compound & case & functional & remark & barrier for the same area of wall without the defect [eV] \\
\hline
Gd substituting for Hf paired with an O vacancy at the 180° domain wall on (100) in polar orthorhombic (Pca2₁) HfO$_2$ & tetragonal mode flipped across the wall, polar layers aligned, charge state +1, fractional positions (0, 0, 0) and (0.25, -0.25, 0.25) in the non-polar parent cell, O site of coordination 3, 1 defect per 51 Å² of wall, O passing through the cation plane as the wall moves & LDA on r2SCAN+rVV10 geometries & not checked against measurements & 0.124 \\